Calculated properties

## nickel pyrovanadate (Ni2V2O7) (P2_1/c)
r²SCAN results
free path beyond which half of the heat is carried at 300 K by the Boltzmann equation in r2SCAN: 71.7 nm
share of the heat-carrying phonons' scattering that is by four-phonon collisions at 300 K by the Boltzmann equation in r2SCAN: 3.2 %
share of the lattice thermal conductivity in r2SCAN at 300 K that is left in grains of 50 nm: 44.7 %

## Li2AgGa2 (R-3m)
r2SCAN, harmonic results
lowest optical phonon at Γ (negative if imaginary) by r2SCAN: 111 cm⁻¹
highest phonon at Γ without the LO shift by r2SCAN: 379 cm⁻¹
lowest phonon among the waves that double the cell (negative if imaginary) by r2SCAN: 46 cm⁻¹
most imaginary phonon (negative, or 0 if there is none) by r2SCAN: 0 cm⁻¹
top of the phonon spectrum by r2SCAN: 390 cm⁻¹
mean phonon frequency by r2SCAN: 196 cm⁻¹

## strontium gallium tantalate (Sr2GaTaO6) (I4/m)
r²SCAN results
lattice thermal conductivity in its best direction at 300 K by the Boltzmann equation in r2SCAN: 5.25 W/(m K)

## Mn3Os13 (Amm2)
r²SCAN results
bulk modulus: 325 GPa

## Cd2ZnTe2Se (Cm)
r²SCAN results
formation energy: -0.6 eV per atom

## Sc4Ga4O11 (P1)
r2SCAN+rVV10 results
density: 5.32 g/cm³
energy above competing phases: 158 meV/atom
cohesive energy: 6.02 eV/atom

## Zr2Ni2Pd (Immm), spin-orbit: if heavy
isotropic Eliashberg theory in r2SCAN results
superconducting temperature by isotropic Eliashberg theory: 3.3 K

## ErAgTe2 (P-42_1m)
r2SCAN+rVV10 results
lattice thermal conductivity along a at 300 K by the Boltzmann equation in r2SCAN: 1.26 W/(m K)
lattice thermal conductivity along b at 300 K by the Boltzmann equation in r2SCAN: 1.26 W/(m K)
lattice thermal conductivity along c at 300 K by the Boltzmann equation in r2SCAN: 1.20 W/(m K)
free path beyond which half of the heat is carried at 300 K by the Boltzmann equation in r2SCAN: 32.6 nm
mean lattice thermal conductivity with one isotope of each element at 300 K by the Boltzmann equation in r2SCAN: 1.24 W/(m K)
share of the heat-carrying phonons' scattering that is by four-phonon collisions at 300 K by the Boltzmann equation in r2SCAN: 12.0 %

## Sm2Ir2Cu (Immm)
r²SCAN results
remark: 4f moments left out
net magnetic moment: 0.0 μB per atom

## MgGeAs2 (I-42d), temperature: 300, mass of: Mg, mass: 72.6
Boltzmann equation in r2SCAN, with Mg's mass set to 72.6 results
share of the lattice thermal conductivity that is tunnelling between modes at 300 K by the Boltzmann equation in r2SCAN, with one element's mass changed: 1.22 %
share of the heat-carrying phonons' scattering that is by four-phonon collisions at 300 K by the Boltzmann equation in r2SCAN, with one element's mass changed: 8.7 %
free path beyond which half of the heat is carried at 300 K by the Boltzmann equation in r2SCAN, with one element's mass changed: 162.3 nm
lattice thermal conductivity along a at 300 K by the Boltzmann equation in r2SCAN, with one element's mass changed: 11.87 W/(m K)
lattice thermal conductivity along b at 300 K by the Boltzmann equation in r2SCAN, with one element's mass changed: 11.87 W/(m K)
lattice thermal conductivity along c at 300 K by the Boltzmann equation in r2SCAN, with one element's mass changed: 12.15 W/(m K)

## CuCdAlS3(100) surface (Cm)
r²SCAN results
remark: may be polar
surface energy: 0.6 J/m²

## Y11Ge10(111) surface (I4/mmm)
r²SCAN results
work function: 3.2 eV

## Cd3Te2S (P3m1)
r²SCAN results
lattice thermal conductivity along c at 300 K by the Boltzmann equation in r2SCAN: 3.47 W/(m K)

## V13Re2(212) surface (P-1)
r²SCAN results
work function: 4.8 eV

## Zr5In3C(21-30) surface (P6_3/mcm)
r²SCAN results
work function: 4.5 eV

## InGaSnO5 (P2/m)
derived from AMSET without the carriers' screening of phonons (r2SCAN's bands fitted to HSE06's, with spin-orbit coupling), and from the phonons' Boltzmann equation (r2SCAN) results
peak figure of merit with electrons at 900 K for the lattice scaled from 300 K: 0.0462